At the HSE03 level, the (010) surface of CaCu2GaGe (space group Imm2) (12.2 Å film) shows a density of states within about 0.2 eV of the Fermi level of 0.409 states/eV per atom.
At the r2SCAN+rVV10 level, tetragonal Fr2WOCl5 (space group I4mm, No. 107) shows a density of states within about 0.2 eV of the Fermi level of 0.481 states/eV per atom.
According to r2SCAN+SOC, tetragonal Ba3MgAg2(110) (space group P4/mmm, No. 123) (8.6 Å slab) (remark: doubtful) has a density of states within about 0.2 eV of the Fermi level of 1.077 states/eV per atom.
At the HSE level, rhombohedral Nb3N2(10-11) (space group R-3c, No. 167) (4.3 Å slab) shows a density of states within about 0.2 eV of the Fermi level of 0.197 states/eV per atom.
At the r²SCAN level, orthorhombic NbRuP(010) (space group Pnma, No. 62) (3.7 Å slab) shows a density of states within about 0.2 eV of the Fermi level of 0.907 states/eV per atom.
According to r2SCAN+D3(BJ), trigonal Lu2SnCl2 (space group P-3m1, No. 164) has a density of states within about 0.2 eV of the Fermi level of 0.156 states/eV per atom.
At the GGA-PBEsol level, tetragonal Sc4AgZn(110) (space group P4/mmm, No. 123) (4.6 Å slab) shows a density of states within about 0.2 eV of the Fermi level of 1.276 states/eV per atom.
At the OFR2 level, rhombohedral Y4Ir2Pd (space group R-3m, No. 166) shows a density of states within about 0.2 eV of the Fermi level of 0.503 states/eV per atom.